Calculated properties

formula; space group; case; method; ΔEf [eV]
CoNi3Si8; Pm-3m; neutral Co self-interstitial, supercell size: 24 atoms, reference: pure elements; DFT (PBEsol); 0.05
TaC; P63/mmc; neutral vacancy on the Ta sublattice, 32-atom simulation cell, C-rich chemical potentials; PET-OMat-S (machine-learned potential); 2.93